DFT results

We ran r2SCAN+rVV10 on Ti-substituted Pbca HfO<sub>2</sub> (antipolar orthorhombic), Ti/(all cations) = 6.25% (in-plane lattice fixed to the polar phase's (111) plane at +3% biaxial strain, most stable orientation of this phase, one Hf<sub>30</sub>Ti<sub>2</sub>O<sub>64</sub> special quasirandom structure) (remark: not checked against measurements) and found that its calculated E<sub>gap</sub> (counting any defect levels) is 3.21 eV.

When CaTiO<sub>3</sub> (perovskite, 8 f.u. cell, 1 La in place of Ca, 1 Al in place of Ti) (single SQS, zero stress, space group P1) is calculated with DFT (PBEsol) (remark: not checked against measurements), the calculated E<sub>gap</sub> is 2.33 eV.

When antipolar orthorhombic (Pbca) ZrO<sub>2</sub> doped with 6.25 cat.% Mn, charge-compensated by oxygen vacancies on 3.12% of the O sites (zero external stress, random alloy modelled by one Zr<sub>30</sub>Mn<sub>2</sub>O<sub>62</sub> SQS) is calculated with DFT (r2SCAN) (remark: not checked against measurements), the calculated E<sub>gap</sub> (counting any defect levels) is 2.22 eV.

When antipolar orthorhombic (Pbca) ZrO2 with La on 18.8% of the cation sites and compensating vacancies on 4.69% of the O sites (stress-free, one quasi-random Zr26La6O61 cell) is calculated with DFT (PBEsol) (remark: not checked against measurements), the calculated E<sub>gap</sub> (counting any defect levels) is 3.47 eV.

When Sc-doped m-ZrO<sub>2</sub> (P21/c), 6.25 cat% Sc, with 1.56% compensating O vacancies (in-plane lattice fixed to the polar phase's (001) plane at 0% biaxial strain, most stable orientation of this phase, one Zr<sub>30</sub>Sc<sub>2</sub>O<sub>63</sub> special quasirandom structure) is calculated with HSE06 on r2SCAN+rVV10 geometries (remark: not checked against measurements), the calculated E<sub>gap</sub> (counting any defect levels) is 5.01 eV.

We ran HSE06 on r2SCAN+rVV10 geometries on polar orthorhombic ZrO<sub>2</sub> (space group 29) with a cation-site Ge fraction of 6.25% (Zr<sub>30</sub>Ge<sub>2</sub>O<sub>64</sub> SQS (one configuration), (111) film strained biaxially by +1%, collective polarization reversal with role reversal of polar and spacer layers) and found that its calculated E<sub>gap</sub> (at the transition state) is 5.68 eV.

When polar orthorhombic HfO<sub>2</sub> (space group 29) with a cation-site Ce fraction of 12.5% (stress-free, single Hf<sub>28</sub>Ce<sub>4</sub>O<sub>64</sub> special quasirandom structure, lowest-barrier path found without constraints for polarization reversal in 32 formula units) is calculated with HSE06 on r2SCAN+rVV10 geometries, the calculated E<sub>gap</sub> (at the transition state) is 3.95 eV.

When antipolar orthorhombic (Pbca) ZrO2 with Ce on 25% of the cation sites (stress-free, one quasi-random Zr24Ce8O64 cell) is calculated with r2SCAN+rVV10 (remark: not checked against measurements), the calculated E<sub>gap</sub> (counting any defect levels) is 2.32 eV.

We ran r2SCAN+rVV10 on P42/nmc tetragonal Hf<sub>0.5</sub>Zr<sub>0.5</sub>O<sub>2</sub> containing 6.25% tin on the metal sites (in-plane lattice fixed to the polar phase's (111) plane at 0% biaxial strain, most stable orientation of this phase, one Hf<sub>15</sub>Zr<sub>15</sub>Sn<sub>2</sub>O<sub>64</sub> special quasirandom structure) (remark: not checked against measurements) and found that its calculated E<sub>gap</sub> (counting any defect levels) is 4.69 eV.

When O-deficient orthorhombic Pca2_1 Hf<sub>0.5</sub>Zr<sub>0.5</sub>O<sub>2</sub> with uncompensated vacancies on 3.12% of the O sites ((111) epitaxial film, 0% biaxial strain, alloy modeled by one Hf<sub>16</sub>Zr<sub>16</sub>O<sub>62</sub> SQS) is calculated with DFT (LDA) (remark: not checked against measurements), the calculated E<sub>gap</sub> (counting any defect levels) is 1.38 eV.

We ran HSE06 on r2SCAN+rVV10 geometries on polar orthorhombic ZrO<sub>2</sub> (space group 29) with a cation-site Ti fraction of 6.25% (in-plane lattice fixed to the polar phase's (001) plane at -2% biaxial strain, most stable orientation of this phase, one Zr<sub>30</sub>Ti<sub>2</sub>O<sub>64</sub> special quasirandom structure) (remark: not checked against measurements) and found that its calculated E<sub>gap</sub> (counting any defect levels) is 4.70 eV.

When NaCl-type GaN with 4.17% Ca and 4.17% Si substitution on the cation sublattice (zero external stress, random alloy modelled by one Ga<sub>44</sub>Ca<sub>2</sub>Si<sub>2</sub>N<sub>48</sub> SQS) is calculated with HSE06 on r2SCAN+rVV10 geometries (remark: this method missed its lab check), the calculated E<sub>gap</sub> (counting any defect levels) is 1.80 eV.

When Mg-doped tetragonal (P42/nmc) HfO<sub>2</sub> with Mg on 3.12% of cation sites and compensating vacancies on 1.56% of O sites (in-plane lattice fixed to the polar phase's (111) plane at +2% biaxial strain, most stable orientation of this phase, one Hf<sub>31</sub>MgO<sub>63</sub> special quasirandom structure) is calculated with r2SCAN+rVV10 (remark: not checked against measurements; the tetragonal cell is distorted, and is tetragonal only on average), the calculated E<sub>gap</sub> (counting any defect levels) is 4.58 eV.

We ran HSE06 on r2SCAN+rVV10 geometries on a 5-layer WS<sub>2</sub> slab with the stacking sequence AbA BcB AbA CaC AcA (anion positions in capital letters, lowest atomic plane first) (remark: not checked against measurements) and found that its calculated E<sub>gap</sub> is 1.66 eV.

When Gd- and F-doped o-HfO<sub>2</sub> (Pca2₁), Gd on 3.12% of cation sites and F on 1.56% of anion sites (zero external stress, single Hf<sub>31</sub>GdO<sub>63</sub>F SQS cell, concerted ferroelectric switching via tetragonal geometry) is calculated with HSE06 on r2SCAN+rVV10 geometries (remark: 4f levels left out), the calculated E<sub>gap</sub> (at the transition state) is 6.38 eV.

We ran r2SCAN+rVV10 on (Be, O)-codoped rock-salt Al<sub>0.67</sub>Sc<sub>0.33</sub>N with 2.08% of the cations replaced by Be and 2.08% of the anions by O (zero external stress, random alloy modelled by one Al<sub>31</sub>Sc<sub>16</sub>BeN<sub>47</sub>O SQS) (remark: the same calculation in HSE06 missed its lab check) and found that its calculated E<sub>gap</sub> (counting any defect levels) is 1.80 eV.

When P42/nmc tetragonal ZrO<sub>2</sub> containing 18.8% tin on the metal sites (zero external stress, random alloy modelled by one Zr<sub>26</sub>Sn<sub>6</sub>O<sub>64</sub> SQS) is calculated with HSE06 on r2SCAN+rVV10 geometries (remark: not checked against measurements), the calculated E<sub>gap</sub> (counting any defect levels) is 5.37 eV.

When tetragonal (P42/nmc) Hf<sub>0.5</sub>Zr<sub>0.5</sub>O<sub>2</sub> co-doped with 9.38 at.% Y and 9.38 at.% P (cation basis) (zero external stress, random alloy modelled by one Hf<sub>13</sub>Zr<sub>13</sub>Y<sub>3</sub>P<sub>3</sub>O<sub>64</sub> SQS) is calculated with DFT (LDA) (remark: not checked against measurements; the tetragonal cell is distorted, and is tetragonal only on average), the calculated E<sub>gap</sub> (counting any defect levels) is 3.98 eV.

We ran HSE06 on r2SCAN+rVV10 geometries on a vdW heterobilayer with WSe<sub>2</sub> as the bottom layer and H-WSTe as the top layer (S-W-Te, S at the interface) in AbA CbC registry (registry given bottom first, anions in caps, strained to a shared lattice constant a) (remark: not checked against measurements) and found that its calculated E<sub>gap</sub> is 1.08 eV.

When perovskite-type SrTiO<sub>3</sub> in which cerium replaces 1 of the titanium atoms in 8 formula units (stress-free, space group R3) is calculated with DD-PBE0 on r2SCAN+rVV10 geometries (remark: not checked against measurements), the calculated E<sub>gap</sub> is 4.08 eV.

When zinc-blende AlN with charge-compensating vacancies on 2.08% of the cation sublattice and 2.08% of the N sublattice (Al<sub>47</sub>N<sub>47</sub> supercell, zero stress) is calculated with HSE06 on r2SCAN+rVV10 geometries (remark: this method missed its lab check), the calculated E<sub>gap</sub> (counting any defect levels) is 1.29 eV.

We ran HSE06 on r2SCAN+rVV10 geometries on B-doped layered hexagonal AlN (4.17% of cation sites, layers held flat) (epitaxial constraint: wurtzite-phase (0001), biaxial strain -2%, single quasirandom configuration, Al<sub>46</sub>B<sub>2</sub>N<sub>48</sub>) (remark: this method missed its lab check) and found that its calculated E<sub>gap</sub> (counting any defect levels) is 5.05 eV.

We ran HSE06 on r2SCAN+rVV10 geometries on α-PbO2-type TiO2 with 2 N for O and 1 O vacancy in 16 formula units (lowest arrangement found, stress-free, space group P1) (remark: not checked against measurements; the α-PbO2-type cell's phonons weren't tested) and found that its calculated E<sub>gap</sub> is 3.61 eV.

When the 180° domain wall on the (100) plane in tetragonal BaTiO<sub>3</sub> (with a and b clamped to SrTiO3) is calculated with HSE06 on r2SCAN+rVV10 geometries (remark: not checked against measurements), the calculated E<sub>gap</sub> (of a single domain, on the supercell's k-mesh) is 3.41 eV, the calculated E<sub>gap</sub> (with the walls, on the supercell's k-mesh) is 3.40 eV, the ΔE<sub>VBM</sub> relative to a single domain is 0.00 eV and the conduction band edge relative to a single domain's is -0.01 eV.